First-principles data

formula, system, method, remark, result
"otherwise clean Si(001)-2×1, with one Ga atom in the nearest like top site that isn't bonded to the site", "reaction Cl* + H* → HCl(g) (recombinative desorption) at neighbouring atoms of two dimers in one row (Si-Cl and Si-H), 2.36 nm² cell", rev-vdW-DF2//r2SCAN+rVV10, r2SCAN+rVV10 missed its lab check on barriers; the saddle may be that of another motion, "activation barrier 2.11 eV; reverse barrier (from the adsorbed products) 0.12 eV; overall barrier (largest rise from any state to a later one, desorption included) 2.36 eV"
bare W(110), "reaction C2H5O* → C2H5* + O* at a full inhibitor layer of ethanol (bound by EtOH → C2H5O* + ½ H2; 6.7 per nm²), 1.48 nm² cell", RPBE//r2SCAN+rVV10, r2SCAN+rVV10 missed its lab check on layers' densities and losses; a lower path may exist, activation barrier 0.99 eV